Calculated properties

CrPt12Zn3 (P4/mmm) / GGA-PBEsol / B0: 251 GPa